| compound | case | functional | remark | bond length F-W [Å] | bond length F-Ga (to the surface) [Å] | height above the adsorbate-free surface's top heavy atom [Å] |
|---|---|---|---|---|---|---|
| clean GaN(10-10) surface | F atom (in F5W; bonded to W, and to Ga of the surface) of the adsorbed product of the step WF6 → WF5* + F*, adsorbate coverage of 1.01 per nm² | r2SCAN+rVV10 | the product may have lower forms | 2.00 | 2.01 | 1.6 |